compound & space group & functional & heat of formation [eV per atom] \\
\hline
trigonal SnNaSbTe$_{3}$ & P3m1, #156 & r2SCAN+rVV10 & -0.45 \\